Computed values

HfZrO4 [Pc], Fe(Hf), polar orthorhombic phase, Hf and Zr in alternate (001) planes, charge +1, spin 5/2, about C1 symmetry, nucleus: Zr with 7 O at 2.03 to 2.25 Å, 3.31 Å from the atom with the most spin / HSE06 (remark: not checked against measurements; a lower, rearranged state exists) / quadrupolar coupling constant of ⁹¹Zr 20.2 MHz / asymmetry of the EFG tensor 0.58
monoclinic ZrO2, Sr(Zr), charge -1, spin 1/2, about C1 symmetry, nucleus: Zr with 7 O at 2.05 to 2.25 Å, 3.14 Å from the atom with the most spin / PBEsol on HSE06 geometries (remark: this charge is never the stable one) / quadrupolar coupling constant of ⁹¹Zr -20.0 MHz / net unpaired spin inside the atomic Voronoi polyhedron -0.003 electrons
AlN, Zn(Al)-Zr(Al) pair, charge -1, spin 1/2, about Cs symmetry, nucleus: Zr with 5 N at 1.99 to 2.70 Å, part of the defect and with the most spin / HSE06 (remark: not checked against measurements) / quadrupolar coupling constant of ⁹¹Zr -25.8 MHz / asymmetry of the EFG tensor 0.31